Computed values

r2SCAN predicts that ZnAuIrTi (P4mm, #99) has a states at the Fermi level per eV per atom of its element (Ti 3d) of 1.13, a states at the Fermi level per eV per atom of its element (Ir 5d) of 0.31, a states at the Fermi level per eV per atom of its element (Au 5d) of 0.10 and a states at the Fermi level per eV per atom of its element (Zn 3d) of 0.007.
r2SCAN gives BiPd2Ba5 (I4/mcm, #140) a states at the Fermi level per eV per atom of its element (Ba 5d) of 0.91, a states at the Fermi level per eV per atom of its element (Pd 4d) of 0.12, a states at the Fermi level per eV per atom of its element (Bi 6s) of 0.026 and a states at the Fermi level per eV per atom of its element (Bi 6p) of 0.33.
r2SCAN predicts that Zn9Pd2Mg3 (Immm, #71) has a states at the Fermi level per eV per atom of its element (Pd 4d) of 0.18 and a states at the Fermi level per eV per atom of its element (Zn 3d) of 0.007.
r2SCAN gives SnGaMg2La (I4mm, #107) a states at the Fermi level per eV per atom of its element (La 5d) of 1.43, a states at the Fermi level per eV per atom of its element (La 4f) of 0.13, a states at the Fermi level per eV per atom of its element (Ga 4s) of 0.11, a states at the Fermi level per eV per atom of its element (Ga 4p) of 0.49, a states at the Fermi level per eV per atom of its element (Sn 5s) of 0.094 and a states at the Fermi level per eV per atom of its element (Sn 5p) of 0.34.
r2SCAN gives SnVSb (Fddd, #70) a states at the Fermi level per eV per atom of its element (V 3d) of 1.19, a states at the Fermi level per eV per atom of its element (Sn 5s) of 0.017, a states at the Fermi level per eV per atom of its element (Sn 5p) of 0.18, a states at the Fermi level per eV per atom of its element (Sb 5s) of 0.031 and a states at the Fermi level per eV per atom of its element (Sb 5p) of 0.14.
r2SCAN gives Pd2PtAgAu4 (P4/mmm) a states at the Fermi level per eV per atom of its element (Pd 4d) of 0.43, a states at the Fermi level per eV per atom of its element (Pt 5d) of 0.56, a states at the Fermi level per eV per atom of its element (Ag 4d) of 0.053 and a states at the Fermi level per eV per atom of its element (Au 5d) of 0.12.
r2SCAN+rVV10 predicts that Bi3Pd2Sr (C2/m, #12) has a states at the Fermi level per eV per atom of its element (Sr 4d) of 0.34, a states at the Fermi level per eV per atom of its element (Pd 4d) of 0.21, a states at the Fermi level per eV per atom of its element (Bi 6s) of 0.040 and a states at the Fermi level per eV per atom of its element (Bi 6p) of 0.46.
r2SCAN gives RuAcPN (P4/nmm, #129) a states at the Fermi level per eV per atom of its element (Ac 6d) of 0.33, a states at the Fermi level per eV per atom of its element (Ac 5f) of 0.063, a states at the Fermi level per eV per atom of its element (Ru 4d) of 0.37, a states at the Fermi level per eV per atom of its element (P 3p) of 0.076 and a states at the Fermi level per eV per atom of its element (N 2p) of 0.098.
r2SCAN gives AgCu4Nd (F-43m, #216) a states at the Fermi level per eV per atom of its element (Nd 5d) of 0.82, a states at the Fermi level per eV per atom of its element (Cu 3d) of 0.14 and a states at the Fermi level per eV per atom of its element (Ag 4d) of 0.024.
r2SCAN predicts that Ni2La3 (C2/m, #12) has a states at the Fermi level per eV per atom of its element (La 5d) of 0.87, a states at the Fermi level per eV per atom of its element (La 4f) of 0.085 and a states at the Fermi level per eV per atom of its element (Ni 3d) of 0.24.
r2SCAN predicts that InMg2 (P-62m, #189) has a states at the Fermi level per eV per atom of its element (In 5s) of 0.082 and a states at the Fermi level per eV per atom of its element (In 5p) of 0.43.
r2SCAN gives Pt3Rh (P4/mmm, #123) a states at the Fermi level per eV per atom of its element (Rh 4d) of 1.48 and a states at the Fermi level per eV per atom of its element (Pt 5d) of 1.02.
r2SCAN gives In4Ag2Sc (P4/mmm, #123) a states at the Fermi level per eV per atom of its element (Sc 3d) of 0.85, a states at the Fermi level per eV per atom of its element (Ag 4d) of 0.067, a states at the Fermi level per eV per atom of its element (In 5s) of 0.051 and a states at the Fermi level per eV per atom of its element (In 5p) of 0.28.
r2SCAN+rVV10 predicts that AuAgTe2 (C2/m, #12) has a states at the Fermi level per eV per atom of its element (Ag 4d) of 0.089, a states at the Fermi level per eV per atom of its element (Au 5d) of 0.18, a states at the Fermi level per eV per atom of its element (Te 5s) of 0.014 and a states at the Fermi level per eV per atom of its element (Te 5p) of 0.51.
r2SCAN gives Sn4PdRh3La2 (P-4m2, #115) a states at the Fermi level per eV per atom of its element (La 5d) of 0.80, a states at the Fermi level per eV per atom of its element (La 4f) of 0.090, a states at the Fermi level per eV per atom of its element (Rh 4d) of 0.67, a states at the Fermi level per eV per atom of its element (Pd 4d) of 0.35, a states at the Fermi level per eV per atom of its element (Sn 5s) of 0.047 and a states at the Fermi level per eV per atom of its element (Sn 5p) of 0.48.
r2SCAN gives RhNb (Amm2, #38) a states at the Fermi level per eV per atom of its element (Nb 4d) of 0.75 and a states at the Fermi level per eV per atom of its element (Rh 4d) of 0.31.